Task: estimate the HSE06 result for RbKO2 (C2/c) (+1.5% uniaxial strain along [001]) (remark: without LO-TO splitting).
Answer: highest-frequency Γ mode without LO–TO splitting 887 1/cm

Task: estimate the PET-OMat-S (machine-learned potential) result for CaPb2Te3 (Immm) (remark: without LO-TO splitting).
Answer: highest-frequency Γ mode without LO–TO splitting 155 1/cm